Computed values

We ran TM on orthorhombic TiWCoPt (space group Pmmm, no. 47) and found that its mean density of states in a window of roughly ±0.4 eV centred on E_F is 0.871 states/eV per atom. When KLiTiCrSe4 (space group P2/m) is calculated with WC, the mean density of states in a window of roughly ±0.4 eV centred on E_F is 0.380 states/eV per atom, the spin polarization around the Fermi energy is 92.37 % and the largest atomic spin magnetic moment is 3.261 μ_B. When a neutral Hf-on-Zr antisite defect in tetragonal Hf₄ZrN₄ (space group I4/m, no. 87) (36-site supercell) is calculated with DFT (r2SCAN), the mean density of states in a window of roughly ±0.4 eV centred on E_F is 0.372 states/eV per atom. We ran DFT-PBEsol on Cu substituting for Ag in tetragonal MgY₃Ag₄ (space group P4/mmm, no. 123) (1/16 substitution) and found that its mean density of states in a window of roughly ±0.4 eV centred on E_F is 0.737 states/eV per atom. When Sb substituting for Si in KEuSiS4 (space group P21/m) (1 in 4) is calculated with DFT (r2SCAN), the mean density of states in a window of roughly ±0.4 eV centred on E_F is 0.397 states/eV per atom, the spin polarization around the Fermi energy is 83.01 %, the total spin magnetic moment of the cell is 25 μ_B and the largest atomic spin magnetic moment is 6.192 μ_B. We ran v2-sregTM on cubic CdO (space group Fm3̄m, no. 225) and found that its mean density of states in a window of roughly ±0.4 eV centred on E_F is 0.290 states/eV per atom. When N substituting for C in rhombohedral Ni₃InC (space group R3̄m, no. 166) (1/7 substitution) is calculated with hybrid DFT (HSE06), the mean density of states in a window of roughly ±0.4 eV centred on E_F is 0.300 states/eV per atom. We ran optB88-vdW on Zn substituting for Hg in trigonal HgGeSe (space group P3m1, no. 156) (1/9 substitution) and found that its mean density of states in a window of roughly ±0.4 eV centred on E_F is 0.192 states/eV per atom. We ran DFT (r2SCAN) on a neutral Ti vacancy (site 1 of 3) in Ti5ZnAl4 (space group P4/mmm) (40-atom cell) and found that its mean density of states in a window of roughly ±0.4 eV centred on E_F is 0.813 states/eV per atom. We ran r2SCAN+rVV10 on Fe3Ga2Si4 (space group Cmcm) and found that its mean density of states in a window of roughly ±0.4 eV centred on E_F is 0.309 states/eV per atom. When hexagonal Mn₅Si₃ (space group P6₃/mcm, no. 193) is calculated with SOGGA, the mean density of states in a window of roughly ±0.4 eV centred on E_F is 1.179 states/eV per atom. When a neutral Zr vacancy (site 2 of 2) in rhombohedral ZrMoN₂ (space group R3̄, no. 148) (48-site supercell) is calculated with DFT-PBEsol, the mean density of states in a window of roughly ±0.4 eV centred on E_F is 0.341 states/eV per atom. We ran DFT (r2SCAN) on orthorhombic Ta₂Nb₂W₅ (space group Immm, no. 71) and found that its mean density of states in a window of roughly ±0.4 eV centred on E_F is 0.643 states/eV per atom and its mixing enthalpy with respect to I4/mmm Nb₄W₅ and I4/mmm Ta₄W₅ is 0.308 meV/atom. We ran DFT-PBEsol on hexagonal YNi₄B (space group P6/mmm, no. 191) and found that its mean density of states in a window of roughly ±0.4 eV centred on E_F is 0.579 states/eV per atom. We ran HSEsol on tetragonal Ge₃C₂ (space group I4̄m2, no. 119) and found that its mean density of states in a window of roughly ±0.4 eV centred on E_F is 0.040 states/eV per atom. When orthorhombic TiTaCoRuAl₄ (space group Pmm2, no. 25) is calculated with DFT (r2SCAN), the mean density of states in a window of roughly ±0.4 eV centred on E_F is 0.609 states/eV per atom and the mixing enthalpy with respect to P4mm TiTaCo₂Al₄ and P4mm TiTaRu₂Al₄ is 4.554 meV/atom. When Ag substituting for Pd in monoclinic Fe₃Pd₄Ni (space group C2/m, no. 12) (1/16 substitution) is calculated with hybrid DFT (HSE06) (remark: doubtful: the cell isn't fully relaxed), the mean density of states in a window of roughly ±0.4 eV centred on E_F is 0.266 states/eV per atom, the spin polarization around the Fermi energy is -31.09 %, the total spin magnetic moment of the cell is 48.97 μ_B and the largest atomic spin magnetic moment is 3.615 μ_B. We ran vdW-DF3-opt2 on a neutral S-on-Al antisite defect in tetragonal CaCu₂AlS₄ (space group I4̄2m, no. 121) (32-site supercell) and found that its mean density of states in a window of roughly ±0.4 eV centred on E_F is 0.297 states/eV per atom. We ran DFT-PBEsol on Ag substituting for Pt (site 2 of 2) in monoclinic La₃IrPt₂ (space group C2/m, no. 12) (1/12 substitution) and found that its mean density of states in a window of roughly ±0.4 eV centred on E_F is 0.612 states/eV per atom. When Ru5Pt3 (space group C2/m) is calculated with SOGGA11, the mean density of states in a window of roughly ±0.4 eV centred on E_F is 1.156 states/eV per atom. When orthorhombic PtNi₂CuAl₄ (space group Pmmm, no. 47) is calculated with DFT-PBEsol, the mean density of states in a window of roughly ±0.4 eV centred on E_F is 0.323 states/eV per atom. When rhombohedral La₃SnO (space group R3̄m, no. 166) is calculated with hybrid DFT (HSE06), the mean density of states in a window of roughly ±0.4 eV centred on E_F is 0.740 states/eV per atom. We ran DFT (r2SCAN) on a neutral Sn interstitial in tetragonal Ba₂Mg₄Sn₃Sb (space group P4̄m2, no. 115) (40-site supercell) (remark: doubtful) and found that its mean density of states in a window of roughly ±0.4 eV centred on E_F is 0.195 states/eV per atom. When Nb substituting for Ta in tetragonal Ta₂Co (space group I4/mcm, no. 140) (1/16 substitution) is calculated with DFT (LDA), the mean density of states in a window of roughly ±0.4 eV centred on E_F is 0.940 states/eV per atom. We ran DFT (r2SCAN) on a neutral Fe-on-Co antisite defect in monoclinic FeCoSb₄ (space group P2/m, no. 10) (24-site supercell) and found that its mean density of states in a window of roughly ±0.4 eV centred on E_F is 0.361 states/eV per atom, its spin polarization around the Fermi energy is -40.42 %, its total spin magnetic moment of the cell is 5.151 μ_B and its largest atomic spin magnetic moment is 1.687 μ_B. We ran DFT (r2SCAN) on delafossite PdCoO2 (space group R-3m) and found that its mean density of states in a window of roughly ±0.4 eV centred on E_F is 0.204 states/eV per atom. We ran r2SCAN+rVV10 on cubic Y₂PdAg (space group Fm3̄m, no. 225) and found that its mean density of states in a window of roughly ±0.4 eV centred on E_F is 0.642 states/eV per atom. When Cd substituting for Mn in CsCl-type NiMn (1/16 substitution) is calculated with DFT-PBEsol, the mean density of states in a window of roughly ±0.4 eV centred on E_F is 0.774 states/eV per atom, the spin polarization around the Fermi energy is -36.70 %, the total spin magnetic moment of the cell is 64.3 μ_B and the largest atomic spin magnetic moment is 3.460 μ_B. When S substituting for N in hexagonal Co₃N (space group P6₃22, no. 182) (1/6 substitution) is calculated with hybrid DFT (HSE06), the mean density of states in a window of roughly ±0.4 eV centred on E_F is 0.172 states/eV per atom, the spin polarization around the Fermi energy is -51.18 %, the total spin magnetic moment of the cell is 35.18 μ_B and the largest atomic spin magnetic moment is 2.036 μ_B. When a neutral Pd vacancy in rhombohedral PdCu (space group R3̄m, no. 166) (32-site supercell) is calculated with r2SCAN+rVV10, the mean density of states in a window of roughly ±0.4 eV centred on E_F is 0.506 states/eV per atom. We ran DFT-PBEsol on orthorhombic Ta₅Rh (space group Cmmm, no. 65) and found that its mean density of states in a window of roughly ±0.4 eV centred on E_F is 0.782 states/eV per atom. When a neutral La vacancy (3-fold site) in La8As5P (space group I-4) (28-atom cell) is calculated with vdW-DF3-opt1, the mean density of states in a window of roughly ±0.4 eV centred on E_F is 0.783 states/eV per atom.